Calculated properties

At the rev-vdW-DF2 level, SiClI2 adspecies on the Si termination of TaSi2(10-12) shows a net Bader charge on the adsorbate of -0.45 e, a work function change on adsorption (one adsorbate per 1.53 nm²) of 0.10 eV and a highest harmonic wavenumber of the adsorbate of 475 cm-1.
According to r2SCAN+rVV10, XeF2 adsorbed on chlorinated rutile TiO2(110), with 2.6 terminal Cl and 2.6 bridging Cl per nm² (coverage 0.87 per nm², intact) (remark: at best metastable, as a reacted form is lower in r2SCAN+rVV10) has a net Bader charge on the adsorbate of 0.05 e and a vacuum level shift on adsorption of -0.47 eV.
At the rev-vdW-DF2 level, CHOH/Ru(0001) with 1.3 EtCp nm⁻² preadsorbed (1.59 nm² cell) (remark: an adsorbed state may be short-lived) shows a net Bader charge on the adsorbate of -0.48 e, a work function change on adsorption of -0.16 eV and a highest harmonic wavenumber of the adsorbate of 3478 cm-1.
At the r2SCAN+rVV10 level, CH2 on hydroxylated α-Al2O3(0001) with 15.3 bridging OH per nm² (coverage 0.73 per nm², intact) (remark: at best metastable, as a reacted form is lower in r2SCAN+rVV10) shows a net Bader charge on the adsorbate of -0.11 e, a vacuum level shift on adsorption of 0.43 eV and a magnitude of the adsorbate's Hirshfeld spin moment of 0.00 μB.
According to r2SCAN+rVV10, (di-sec-butylamino)silane adsorbed on α-cristobalite SiO2(101) with 4.9 single silanols per nm² (coverage 0.61 per nm², intact) has a net Bader charge on the adsorbate of 0.08 e and a vacuum level shift on adsorption of -0.51 eV.
At the rev-vdW-DF2 level, SiCl/C49-TiSi2(021) (Si-terminated, a < c < b) shows a net Bader charge on the adsorbate of -0.27 e, a work function change on adsorption (one adsorbate per 1.36 nm²) of 0.06 eV and a highest harmonic wavenumber of the adsorbate of 504 cm-1.
According to rev-vdW-DF2, Rh(CH2CHCH2)2 adsorbed at the Si-terminated (011) face of MnP-structured RhSi, with axes b < a < c has a net Bader charge on the adsorbate of -1.18 e, a work function change on adsorption (one adsorbate per 1.58 nm²) of -0.46 eV and a highest harmonic wavenumber of the adsorbate of 3121 cm-1.
At the r2SCAN+rVV10 level, acetylacetone (enol) adsorbed on fluorinated rutile SnO2(110), with 4.7 terminal F and 4.7 bridging F per nm² (coverage 0.78 per nm², intact) shows a net Bader charge on the adsorbate of 0.20 e and a vacuum level shift on adsorption of -1.82 eV.
At the rev-vdW-DF2 level, adsorbed Co(CH3NC(CH2)NCH3) fragment on the Si-terminated (111) facet of CoSi2 shows a net Bader charge on the adsorbate of -1.39 e, a work function change on adsorption (one adsorbate per 1.12 nm²) of -0.94 eV and a highest harmonic wavenumber of the adsorbate of 3168 cm-1.
According to r2SCAN+rVV10, SiMe3(OMe) adsorbed on W(110), with half a layer of O in threefold hollows (2×1) (coverage 0.88 per nm², intact) (remark: at best metastable, as a reacted form is lower in r2SCAN+rVV10) has a net Bader charge on the adsorbate of 0.03 e and a work function change on adsorption of -1.13 eV.
According to r2SCAN+rVV10, hexafluorobutadiene adsorbed on amorphous HfO2 with 6.7 OH per nm² (coverage 0.84 per nm², intact) (remark: one small patch, and a learned potential made the glass) has a net Bader charge on the adsorbate of -0.06 e and a vacuum level shift on adsorption of -0.11 eV.
According to r2SCAN+rVV10, SiHCl3 adsorbed on a β-Si3N4(0001) surface terminated with 6.0 NH2 nm⁻² and 6.0 NH nm⁻² (coverage 0.67 per nm², intact) has a net Bader charge on the adsorbate of -0.05 e and a vacuum level shift on adsorption of 0.47 eV.